La4Al5Br2 in Cmmm
functional: r²SCAN
plasma energy ħω_p: 1.80 eV
root-mean-square Fermi velocity: 2.95 ×10⁵ m/s
product of electrical resistivity ρ and carrier mean free path λ: 50.3 ×10⁻¹⁶ Ω m²
minimum unscreened plasma frequency: 1.47 eV
largest principal plasma frequency: 2.17 eV
ρ × λ (best axis): 34.9 ×10⁻¹⁶ Ω m²

YZrGa₆ in P4/mmm
functional: r²SCAN
plasma energy ħω_p: 5.66 eV
root-mean-square Fermi velocity: 8.71 ×10⁵ m/s
product of electrical resistivity ρ and carrier mean free path λ: 14.8 ×10⁻¹⁶ Ω m²
minimum unscreened plasma frequency: 5.61 eV
largest principal plasma frequency: 5.76 eV
ρ × λ (best axis): 14.6 ×10⁻¹⁶ Ω m²

Y₂Zr₄Ga₃C₃ in C2/c
functional: r²SCAN
plasma energy ħω_p: 2.70 eV
root-mean-square Fermi velocity: 3.97 ×10⁵ m/s
product of electrical resistivity ρ and carrier mean free path λ: 27.4 ×10⁻¹⁶ Ω m²
minimum unscreened plasma frequency: 1.58 eV
largest principal plasma frequency: 3.23 eV
ρ × λ (best axis): 19.6 ×10⁻¹⁶ Ω m²

Ca3CrN3 in P63/m
functional: r²SCAN
plasma energy ħω_p: 1.10 eV
root-mean-square Fermi velocity: 1.73 ×10⁵ m/s
product of electrical resistivity ρ and carrier mean free path λ: 75.7 ×10⁻¹⁶ Ω m²
minimum unscreened plasma frequency: 0.82 eV
largest principal plasma frequency: 1.51 eV
ρ × λ (best axis): 37.0 ×10⁻¹⁶ Ω m²

La₈Co₃Ru in Cm
functional: r²SCAN
plasma energy ħω_p: 1.87 eV
root-mean-square Fermi velocity: 2.36 ×10⁵ m/s
product of electrical resistivity ρ and carrier mean free path λ: 35.9 ×10⁻¹⁶ Ω m²
minimum unscreened plasma frequency: 1.63 eV
largest principal plasma frequency: 1.99 eV
ρ × λ (best axis): 31.7 ×10⁻¹⁶ Ω m²

Sc4GeTe4 in C2/m
functional: r²SCAN+rVV10
plasma energy ħω_p: 1.18 eV
root-mean-square Fermi velocity: 3.91 ×10⁵ m/s
product of electrical resistivity ρ and carrier mean free path λ: 144 ×10⁻¹⁶ Ω m²
minimum unscreened plasma frequency: 1.11 eV
largest principal plasma frequency: 1.22 eV
ρ × λ (best axis): 135 ×10⁻¹⁶ Ω m²

NaYbP2S6 in P-1
functional: r²SCAN
plasma energy ħω_p: 0.46 eV
root-mean-square Fermi velocity: 0.61 ×10⁵ m/s
product of electrical resistivity ρ and carrier mean free path λ: 173 ×10⁻¹⁶ Ω m²
minimum unscreened plasma frequency: 0.30 eV
largest principal plasma frequency: 0.61 eV
ρ × λ (best axis): 120 ×10⁻¹⁶ Ω m²

Cu₄Au₂Ga in Cmmm
functional: r²SCAN
plasma energy ħω_p: 6.29 eV
root-mean-square Fermi velocity: 7.87 ×10⁵ m/s
product of electrical resistivity ρ and carrier mean free path λ: 10.5 ×10⁻¹⁶ Ω m²
minimum unscreened plasma frequency: 5.49 eV
largest principal plasma frequency: 7.00 eV
ρ × λ (best axis): 8.96 ×10⁻¹⁶ Ω m²

LaIr₃Ga₄ in P4/mmm
functional: r²SCAN
plasma energy ħω_p: 5.02 eV
root-mean-square Fermi velocity: 5.53 ×10⁵ m/s
product of electrical resistivity ρ and carrier mean free path λ: 11.2 ×10⁻¹⁶ Ω m²
minimum unscreened plasma frequency: 4.25 eV
largest principal plasma frequency: 5.36 eV
ρ × λ (best axis): 9.90 ×10⁻¹⁶ Ω m²

UFeGa in P6̄2m
functional: r²SCAN
plasma energy ħω_p: 3.08 eV
root-mean-square Fermi velocity: 2.30 ×10⁵ m/s
product of electrical resistivity ρ and carrier mean free path λ: 14.6 ×10⁻¹⁶ Ω m²
minimum unscreened plasma frequency: 2.71 eV
largest principal plasma frequency: 3.71 eV
ρ × λ (best axis): 11.1 ×10⁻¹⁶ Ω m²

Ba₂Pd in P6₃mc
functional: r²SCAN+rVV10
plasma energy ħω_p: 2.12 eV
root-mean-square Fermi velocity: 4.26 ×10⁵ m/s
product of electrical resistivity ρ and carrier mean free path λ: 47.3 ×10⁻¹⁶ Ω m²
minimum unscreened plasma frequency: 2.06 eV
largest principal plasma frequency: 2.25 eV
ρ × λ (best axis): 40.9 ×10⁻¹⁶ Ω m²

Pd5InS in P4/mmm
functional: r²SCAN
plasma energy ħω_p: 3.21 eV
root-mean-square Fermi velocity: 3.67 ×10⁵ m/s
product of electrical resistivity ρ and carrier mean free path λ: 20.1 ×10⁻¹⁶ Ω m²
minimum unscreened plasma frequency: 3.09 eV
largest principal plasma frequency: 3.42 eV
ρ × λ (best axis): 19.4 ×10⁻¹⁶ Ω m²